Calculated properties

Task: estimate the GGA-PBEsol result for tetragonal ZrCoCu2 (#139).
Answer: lattice constant a 3.581 Å, lattice constant c 8.241 Å, density 8.713 g/cm³, mean distance to the nearest neighbour 2.532 Å and shortest distance between two atoms 2.532 Å

Q: What does GGA-PBEsol give for MgLaSn (Fmmm) (remark: doubtful: it relaxed to a cell whose proportions differ from the given one's by over 8%)?
A: The density of states within about 0.4 eV of the Fermi level is 0.543 states/eV per atom, the shear modulus (Hill average) is 34.24 GPa, the Young's modulus (Hill average) is 84.92 GPa, the elastic constant C11 is 97.45 GPa, the elastic constant C12 is 49.95 GPa and the elastic constant C13 is 21.03 GPa.

Q: What does r²SCAN give for the (010) surface of Cd4HgS4Se (Imm2) (8.3 Å film)?
A: The ionization energy is 5.85 eV.

Q: What does PET-MAD-S 1.6 (machine-learned potential) give for orthorhombic TaMo3Se7Cl (#38) (short dopant–dopant distance) (remark: doubtful: it includes the strain energy of another functional's geometry)?
A: The interaction energy of the pair (negative for attraction) is 0.187 eV.

Task: estimate the DFT-LDA result for SbAsP6 (R3) (remark: doubtful).
Answer: mean electron effective mass 0.39 m_e

Q: What does HSE give for orthorhombic NaCaClBr2(100) surface (#63) (4.1 Å thick film)?
A: The calculated smallest direct gap is 5.136 eV.

Q: What does GGA-PBEsol give for orthorhombic CaAg2SiSe4 (#23)?
A: The calculated band gap is 0.00 eV.

Q: What does HSE give for monoclinic BaAg3Sb2(110) surface (#12) (8.8 Å thick film) (remark: doubtful: it includes the strain energy of another functional's geometry)?
A: The surface energy is 0.54 J/m2.

Q: What does r²SCAN give for a (110) film of VWFe2 (about 8 Å thick)?
A: The calculated band gap is 0.00 eV.

Q: What does GGA-PBEsol give for a neutral V_{S} center (site 2 of 3) in triclinic MnGa2S3Te (#1) (simulation box of 35 atoms)?
A: The net spin moment of the cell is 25 μB and the largest spin moment on one atom is 4.128 μB.

Task: estimate the r2SCAN+D4 result for trigonal BaTlAs(11-20) surface (#156) (11.5 Å thick film).
Answer: ionization energy 3.50 eV

Task: estimate the PET-OMat-S (machine-learned potential) result for a Sb_{P} center (site 2 of 2) in monoclinic CsSiP2O7F (#4) (1 in every 8 substituted) (remark: doubtful: the cell isn't fully relaxed).
Answer: substitution energy 4.82 eV

Task: estimate the HISS result for tetragonal La5NS4(110) surface (#139) (11.5 Å thick film) (remark: doubtful: it includes the strain energy of another functional's geometry).
Answer: surface energy 0.52 J/m2

Task: estimate the GGA-PBEsol result for orthorhombic YMn2PN(100) surface (#63) (5.4 Å thick film).
Answer: work function 3.90 eV

Q: What does r²SCAN give for a neutral Ga_{Se} center in a sheet of GaSe (simulation box of 36 atoms)?
A: The net spin moment of the cell is 1 μB and the largest spin moment on one atom is 0.171 μB.

Q: What does GGA-PBEsol give for a neutral V_{Sn} center (next to 4 Au and 2 Cu) in monoclinic Au2Cu3InSn6 (#8) (simulation box of 36 atoms)?
A: The density of states within about 0.4 eV of the Fermi level is 0.365 states/eV per atom.

Q: What does GGA-PBEsol give for MgCd2Zn3S6 (P31m)?
A: The volume is 21.5 Å³/atom.

Task: estimate the GGA-PBEsol result for cubic Cs2KIrH6(110) surface (#225) (12.4 Å thick film).
Answer: ionization energy 3.44 eV

Q: What does GGA-PBEsol give for orthorhombic Y3Pd(100) surface (#62) (3.5 Å thick film)?
A: The work function is 2.78 eV.

Task: estimate the SOGGA result for hexagonal Ca2PtAl3 (#194).
Answer: density of states within about 0.4 eV of the Fermi level 0.364 states/eV per atom

Task: estimate the GGA-PBEsol result for PdAu2Cu2Zn2 (C2/m).
Answer: volume 14.1 Å³/atom

Task: estimate the HISS result for hexagonal PtNi6Ge (#187).
Answer: density of states within about 0.4 eV of the Fermi level 0.335 states/eV per atom, spin polarisation near the Fermi level -31.04 % and largest spin moment on one atom 0.909 μB

Q: What does HSE give for rhombohedral CoCu(10-11) surface (#166) (8.5 Å thick film) (remark: doubtful: the cells may be in different spin or electronic states, so their differences needn't come from the stated change)?
A: The density of states within about 0.2 eV of the Fermi level is 0.299 states/eV per atom and the spin polarisation near the Fermi level is -24.31 %.

Task: estimate the DD-r2SCANH result for monoclinic Al6NP4As (#6).
Answer: calculated widest gap near the Fermi level 1.225 eV and calculated gap between filled and empty levels 1.225 eV